First-principles data

r2SCAN+rVV10 with HSE06 band edges run on 2D heterostructure WSi2N4/SnSe2 (remark: unreliable, as it has next to no gap) finished: CBO (WSi2N4 relative to SnSe2) = 2.067 eV
r2SCAN+rVV10 with HSE06 band edges run on 2D heterostructure MoS2/BiI3 finished: CBO (MoS2 relative to BiI3) = 0.491 eV
r2SCAN+rVV10 with HSE06 band edges run on 2D heterostructure In2Se3-tet/MoSi2N4 finished: CBO (In2Se3-tet relative to MoSi2N4) = -0.390 eV
r2SCAN+rVV10 with HSE06 band edges run on 2D heterostructure MoTeS/SnSe2 finished: CBO (MoTeS relative to SnSe2) = 0.313 eV